GaAl2BN4 (space group I-42m); LDA; hole effective mass (harmonic mean over directions): 0.633 m_e
WMoCuAl5 (space group P4/mmm); r²SCAN; enthalpy of formation: -0.2 eV per atom